crystal, case, theory, remark, ¹⁷O NMR quadrupolar coupling parameter C_Q [MHz], asymmetry parameter η of the electric field gradient tensor
non-crystalline InGaZnO4 formed by cooling at 270 kelvin per picosecond, "O atom (bonded to 1 In, 1 Ga and 1 Zn; to 2 In, 1 Ga and 1 Zn without the defect; 2.36 Å from the defect) at an O vacancy holding two H (charge +2; as one H on metal and a hydroxyl; the missing O was bonded to 2 Ga and 1 Zn; nearest metals Ga at 1.8 Å, Zn at 1.9 Å, Ga at 2.4 Å, In at 2.8 Å and Zn at 3.6 Å)", r²SCAN, such values missed their lab check; a learned potential made the glass; includes a lasting rearrangement of the glass, 4.17, 0.08